First-principles data

1. O6Pd2Zr (P-31m): RPA@r2SCAN energy of formation -1.42 eV per atom
2. AgFLaSb (P4/nmm): PET-MAD-S 1.6 (machine-learned potential) bulk modulus 74 GPa
3. Al4Cu2Ti (R-3m), on the lattice of TiPt2Al4: r²SCAN density of states within about 0.2 eV of the Fermi level 0.335 states/eV per atom
4. GeClBr (C2/m), at 2 GPa: HSE06 computed band gap 3.11 eV